1. Mg3ZnS4 [C2/m], +2.4% biaxial strain in the (010) plane, other dimensions held: LAK effective mass of electrons 0.37 m_0
2. Ga6P4SbAs [No. 6], (001) biaxial strain, ε = -1.2%: MACE-MPA-0 (machine-learned potential) cell volume per atom 22.3 A^3/atom
3. GaYN2 [No. 156]: MACE-MPA-0 (machine-learned potential) arithmetic mean of the Voigt and Reuss shear moduli 35.28 GPa, polycrystalline Young's modulus (Hill) 94.30 GPa, c11 136.8 GPa, c12 70.26 GPa, c13 78.00 GPa, c33 139.6 GPa
4. MgSc2GeO6 [No. 14], external pressure of 10 GPa: r2SCAN+D3(BJ) mean high-frequency relative permittivity 4.216, direction-averaged n(0) 2.053